DFT results

formula & symmetry & theory & result \\
\hline
Sb$_{2}$TlO$_{4}$F & C2/m, no. 12 & PBEsol & average electron effective mass 0.72 m0 \\
InAl$_{4}$Sb$_{5}$ & Imm2, no. 44 & PBEsol & bulk modulus K 51 GPa \\